Computed values

Crystal & Space group & Case & Theory & Result \\
\hline
hexagonal SeTi2 & P6_3/mmc & - & r2SCAN & density of states within about 0.2 eV of the Fermi energy 0.658 states/eV per atom; Hill shear modulus 66.64 GPa; E_Hill 168.3 GPa; elastic tensor component C11 169.7 GPa; elastic tensor component C12 78.78 GPa; elastic tensor component C13 80.78 GPa \\
monoclinic C2HgN2Se2 & C2/m & at 1 GPa & HSE06+D3 & maximum first-shell C–neighbour separation r_max 1.164 Å; volume change -8.544 % \\